Gd₄Po₃S₄ in C2/m was studied in HSE06, where its calculated minimum direct energy gap equals 1.65 eV and its calculated Eg (with SOC) equals 1.38 eV.
Tl3MnSc3S8 in R-3m was studied in HSE06, where its calculated minimum direct energy gap equals 0.49 eV.
Within r²SCAN+rVV10, RaHI in P4/nmm is found to have a calculated minimum direct energy gap of 3.30 eV and a calculated Eg (with SOC) of 3.18 eV.
Within HSE06, C₂₀H₄₂S₂ in P1̄ is found to have a calculated minimum direct energy gap of 5.86 eV and a calculated Eg (with SOC) of 5.65 eV.
Within HSE06, CsTl₂Br₂Cl in I4/mmm is found to have a calculated minimum direct energy gap of 3.55 eV, a calculated Eg (with SOC) of 3.24 eV and a calculated lowest direct bandgap including spin-orbit interaction of 3.24 eV.
K₂CoO₃ in Cmcm was studied in HSE06, where its calculated minimum direct energy gap equals 2.30 eV.
Rb₃Al₂Bi₃ in Cmcm was studied in HSE06, where its calculated minimum direct energy gap equals 0.85 eV, its calculated Eg (with SOC) equals 0.66 eV and its calculated lowest direct bandgap including spin-orbit interaction equals 0.78 eV.
Within HSE06, C8H16CuN8Pt in P-1 is found to have a calculated minimum direct energy gap of 4.14 eV and a calculated Eg (with SOC) of 3.93 eV.
Within HSE06, C₁₂H₁₂N₂O₂S in P1̄ is found to have a calculated minimum direct energy gap of 2.89 eV and a calculated Eg (with SOC) of 2.74 eV.
Within HSE06, HoAlTeO₆ in P3̄1c (remark: 4f levels left out) is found to have a calculated minimum direct energy gap of 5.70 eV, a calculated Eg (with SOC) of 5.58 eV and a calculated lowest direct bandgap including spin-orbit interaction of 5.70 eV.
Within r²SCAN+rVV10, FrSrAs in P4/nmm is found to have a calculated minimum direct energy gap of 1.27 eV, a calculated Eg (with SOC) of 1.12 eV and a calculated lowest direct bandgap including spin-orbit interaction of 1.21 eV.
LaHIBr in R3m was studied in HSE06, where its calculated minimum direct energy gap equals 4.40 eV, its calculated Eg (with SOC) equals 4.08 eV and its calculated lowest direct bandgap including spin-orbit interaction equals 4.16 eV.